crystal	symmetry	system	functional	remark	formation energy [eV per atom]	lab value
4Ha-TaSe2	-	2D sheet, 1-layer-thick film	GAM	doubtful: it includes the strain energy of another functional's geometry	-0.3	-
Mg2Co4AsP3	Amm2	-	DFT-r2SCAN	-	-0.5	-
WS3	P6/mmm	-	vdW-DF2	doubtful: it includes the strain energy of another functional's geometry	-0.2	-
Ti6Rh7Al16	Fm-3m	-	DFT-r2SCAN	-	-0.8	-
AgAlTe2	Pmn2_1	-	DFT-r2SCAN	-	-0.4	-
SnPb3GeSi	Cm	-	DFT-PBEsol	-	0.3	-
PdAu3Cu2Sn8	Pm	-	DFT-r2SCAN	-	-0.1	-
Ca2LaYGa4Ge4	C2/m	-	DFT-PBEsol	-	-0.6	-
1T-CrTe2	-	-	MACE-MPA-0 (machine-learned potential)	doubtful: it includes the strain energy of another functional's geometry	-0.2	-
SiO2	P212121	-	GAM	-	-2.6	SiO2 (α): formation enthalpy -910.7 kJ/mol (single crystal, 298.15 K, calorimetry)
Rb2MgCl2Br2	I4/mmm	-	optPBE-vdW	-	-2.1	-
Sc6IrCo5	Cmmm	-	DFT-r2SCAN	-	-0.5	-
AlNbC2	R-3m	-	r2SCAN+SOC	-	-0.2	-
Li2Ba2BiSb	Imma	-	SevenNet-0 (machine-learned potential)	-	-0.9	-
RuCu8Al3	P3m1	-	r2SCAN+SOC	-	-0.2	-
TaRuGe	P-6m2	-	DFT-PBEsol	-	-0.4	-
CdZn3S2Te2	P3m1	-	DFT-PBEsol	-	-0.5	-
Hf3S2Se2Te2	C2	2D sheet, 1-layer-thick film	mBEEF	doubtful: it includes the strain energy of another functional's geometry	-1.3	-
CuIr2Al4	P4/mmm	-	DFT (LDA)	doubtful: it includes the strain energy of another functional's geometry	-0.6	-
ScSbSe3	P21/m	sheet, 1 layer	BEEF-vdW	-	-0.9	-
BaSr2Te2S	C2/c	-	r2SCAN+D3(BJ)+SOC	-	-2.2	-
In2AlSb3	Pmmn	-	DFT-r2SCAN	doubtful: it includes the strain energy of another functional's geometry	0.0	-
BaAg2SiSe2Te2	C2	-	DFT (LDA)	doubtful: it includes the strain energy of another functional's geometry	-0.6	-
Y3Sc2InN6	Cmmm	-	DFT-HSE06	-	-1.5	-